PbK8 [R-3] by r²SCAN -> density 1.48 g/cm³, energy above competing phases 30 meV/atom, cohesive energy 1.12 eV/atom, states at Fermi level 0.56 per eV per atom
HgTl3TeO5 [P-1] by r²SCAN+rVV10 -> density 9.33 g/cm³, energy above competing phases 22 meV/atom, cohesive energy 3.34 eV/atom
NaTi2S4 [R-3m] by r²SCAN -> density 3.07 g/cm³, energy above competing phases 37 meV/atom, cohesive energy 4.73 eV/atom, states at Fermi level 0.55 per eV per atom
sulvanite-type NbCu3S4 by r²SCAN -> density 4.14 g/cm³, energy above competing phases -70 meV/atom, cohesive energy 4.46 eV/atom
NbCrCsCl6 [Cc] by r²SCAN+U+rVV10 -> density 2.96 g/cm³, energy above competing phases 109 meV/atom
CdAgSi3As5 [P1] by r²SCAN -> density 4.92 g/cm³, energy above competing phases 56 meV/atom, cohesive energy 3.31 eV/atom
KB2C [I4/mmm] by r²SCAN -> density 2.17 g/cm³, cohesive energy 5.15 eV/atom
SnCsBr3 [P-1] by r²SCAN -> density 4.12 g/cm³, energy above competing phases 7 meV/atom, cohesive energy 2.94 eV/atom